Computed values

* CoHf6N4 (space group Cmcm): r²SCAN energy width of the hyperbolic regime 0.00 eV, C*_ab 6, lightness L* 78, color coordinate a* 1, CIELAB b* 5.7, minimum plasma frequency over polarization directions 2.30 eV
* Sr4LaTe5 (space group I4/m): r2SCAN+rVV10 energy width of the hyperbolic regime 0.00 eV, C*_ab 12, lightness L* 47.9, color coordinate a* 0.00, CIELAB b* -12, minimum plasma frequency over polarization directions 2.34 eV
* TiTa3 (space group Amm2): r²SCAN energy width of the hyperbolic regime 0.00 eV, C*_ab 7, lightness L* 73.4, color coordinate a* 7, CIELAB b* 1, minimum plasma frequency over polarization directions 4.86 eV
* TiPd₂Al₃ (space group P4/mmm): r²SCAN energy width of the hyperbolic regime 0.00 eV, C*_ab 10, lightness L* 78, color coordinate a* -1, CIELAB b* 10, minimum plasma frequency over polarization directions 4.24 eV
* Y2Ge (space group P-62m): r²SCAN energy width of the hyperbolic regime 0.00 eV, C*_ab 2, lightness L* 74, color coordinate a* -1, CIELAB b* 2, minimum plasma frequency over polarization directions 1.35 eV
* Sc4AsTe3 (space group Cmmm): r2SCAN+rVV10 energy width of the hyperbolic regime 0.00 eV, C*_ab 2, lightness L* 60, color coordinate a* -1, CIELAB b* 2, minimum plasma frequency over polarization directions 2.60 eV
* LaNi4Rh (space group Cmmm): r²SCAN energy width of the hyperbolic regime 0.00 eV, C*_ab 3, lightness L* 82, color coordinate a* 1, CIELAB b* 3, minimum plasma frequency over polarization directions 3.57 eV
* ZnSbAs (space group R3m): r²SCAN energy width of the hyperbolic regime 0.00 eV, C*_ab 1, lightness L* 87, color coordinate a* 0.00, CIELAB b* 1, minimum plasma frequency over polarization directions 6.30 eV
* SrInBi (space group P4/nmm): r²SCAN energy width of the hyperbolic regime 0.00 eV, C*_ab 5, lightness L* 80, color coordinate a* -1, CIELAB b* -4, minimum plasma frequency over polarization directions 2.58 eV
* α-molybdenum disilicide: r²SCAN energy width of the hyperbolic regime 0.00 eV, C*_ab 6, lightness L* 74, color coordinate a* 0.00, CIELAB b* -6, minimum plasma frequency over polarization directions 2.14 eV
* Sr₂ZnAl (space group Amm2): r²SCAN energy width of the hyperbolic regime 0.33 eV, C*_ab 12, lightness L* 72, color coordinate a* 10, CIELAB b* -7, minimum plasma frequency over polarization directions 2.17 eV
* SrIn₂Sn₂ (space group P-3m1): r2SCAN+rVV10 energy width of the hyperbolic regime 0.00 eV, C*_ab 5, lightness L* 80, color coordinate a* -3, CIELAB b* -3, minimum plasma frequency over polarization directions 1.82 eV
* TiGeSi (space group Cmcm): r²SCAN energy width of the hyperbolic regime 0.00 eV, C*_ab 1, lightness L* 76.7, color coordinate a* 1, CIELAB b* 0.0, minimum plasma frequency over polarization directions 2.00 eV
* parkerite-type Rh₃Bi₂S₂: r²SCAN energy width of the hyperbolic regime 0.00 eV, C*_ab 3, lightness L* 76.7, color coordinate a* 0.00, CIELAB b* 3, minimum plasma frequency over polarization directions 1.86 eV
* V₅C₂ (space group C2/c): r²SCAN energy width of the hyperbolic regime 0.00 eV, C*_ab 1, lightness L* 80, color coordinate a* 1, CIELAB b* 0.4, minimum plasma frequency over polarization directions 1.66 eV
* Hf₅Ge₂Sb₂ (space group Cmce): r²SCAN energy width of the hyperbolic regime 0.00 eV, C*_ab 4, lightness L* 72, color coordinate a* 2, CIELAB b* 3, minimum plasma frequency over polarization directions 1.89 eV
* NbFeSi (space group Pnma): r2SCAN+rVV10 energy width of the hyperbolic regime 0.00 eV, C*_ab 3, lightness L* 77, color coordinate a* 0.00, CIELAB b* 3, minimum plasma frequency over polarization directions 2.38 eV
* LiRuIn2 (space group Fm-3m): r²SCAN energy width of the hyperbolic regime 0.00 eV, C*_ab 4, lightness L* 78, color coordinate a* 4, CIELAB b* 2, minimum plasma frequency over polarization directions 6.13 eV
* Cu3Sn (space group P63/mmc): r²SCAN energy width of the hyperbolic regime 0.00 eV, C*_ab 3, lightness L* 83.5, color coordinate a* -3, CIELAB b* 1, minimum plasma frequency over polarization directions 7.36 eV
* Zr2CS MAX phase (space group P63/mmc): r²SCAN energy width of the hyperbolic regime 0.00 eV, C*_ab 7, lightness L* 73, color coordinate a* 1, CIELAB b* 7, minimum plasma frequency over polarization directions 2.45 eV
* Ag₂ZnSnTe₃Se (space group Cm): r2SCAN+rVV10 energy width of the hyperbolic regime 0.00 eV, C*_ab 5, lightness L* 60, color coordinate a* 2, CIELAB b* -5, integrated solar absorptance A_sol of an optically flat surface 71 %
* D019 trititanium aluminide: r²SCAN energy width of the hyperbolic regime 0.00 eV, C*_ab 2, lightness L* 79.4, color coordinate a* 1, CIELAB b* -1, minimum plasma frequency over polarization directions 1.65 eV
* Sc₁₁Ga₁₀ (space group I4/mmm): r²SCAN energy width of the hyperbolic regime 0.00 eV, C*_ab 9, lightness L* 79, color coordinate a* 0.00, CIELAB b* 9, minimum plasma frequency over polarization directions 1.11 eV
* Ta3Ir4Al (space group P4/mmm): r²SCAN energy width of the hyperbolic regime 0.00 eV, C*_ab 3, lightness L* 76.7, color coordinate a* -1, CIELAB b* -2, minimum plasma frequency over polarization directions 4.25 eV
* Sc₄SiS₂ (space group Cmcm): r²SCAN energy width of the hyperbolic regime 0.00 eV, C*_ab 2, lightness L* 69.4, color coordinate a* -2, CIELAB b* -1, minimum plasma frequency over polarization directions 1.97 eV
* Cu5Ge (space group R32): r²SCAN energy width of the hyperbolic regime 0.00 eV, C*_ab 5, lightness L* 85, color coordinate a* 3, CIELAB b* 4, minimum plasma frequency over polarization directions 6.34 eV
* Mn₆Ga₂C (space group P4/mmm): r²SCAN energy width of the hyperbolic regime 0.00 eV, C*_ab 5, lightness L* 75, color coordinate a* -2, CIELAB b* 4, minimum plasma frequency over polarization directions 3.26 eV
* TiMo3 (space group Immm): r²SCAN energy width of the hyperbolic regime 0.00 eV, C*_ab 2, lightness L* 83, color coordinate a* 1, CIELAB b* 2, minimum plasma frequency over polarization directions 5.45 eV
* Sc₅Sn₃ (space group P6₃/mcm): r²SCAN energy width of the hyperbolic regime 0.00 eV, C*_ab 4, lightness L* 76, color coordinate a* 3, CIELAB b* 2, minimum plasma frequency over polarization directions 1.65 eV
* Ho3Pd2Ga9 (space group Immm): r²SCAN energy width of the hyperbolic regime 0.00 eV, C*_ab 3, lightness L* 83, color coordinate a* 0.00, CIELAB b* 2.8, minimum plasma frequency over polarization directions 2.70 eV
* Γ-Fe₄Zn₉: r²SCAN energy width of the hyperbolic regime 0.00 eV, C*_ab 4, lightness L* 84, color coordinate a* 0.00, CIELAB b* 4, minimum plasma frequency over polarization directions 4.31 eV
* Mn₃Co₄Si (space group I4/mmm): r²SCAN energy width of the hyperbolic regime 0.00 eV, C*_ab 8, lightness L* 75, color coordinate a* -5, CIELAB b* -6, minimum plasma frequency over polarization directions 2.86 eV